DFT results

| crystal | space group | theory | remark | enthalpy of mixing ΔH_mix from the P212121 end members YAgTe₂ and LaAgTe₂ [meV/atom] |
|---|---|---|---|---|
| Ag₄La₃Te₈Y | P1 | optB88-vdW | doubtful: it includes the strain energy of another functional's geometry | 2.916 |